Computed values

r2SCAN+rVV10 run on freestanding (100)-oriented film of θ-phase Al2O3 (C2/m, 5 cation layers thick), indexed on a 11.8 × 2.9 × 5.6 Å cell, bare (remark: not checked against measurements) finished: surface stress component parallel to the 2.90 Å lattice vector (positive = tensile) = 2.21 N/m, transverse surface stress (90° to the 2.90 Å cell axis, tensile > 0) = 3.79 N/m, absolute off-diagonal component of the surface stress tensor, with one axis along the 2.90 Å cell edge = 0.00 N/m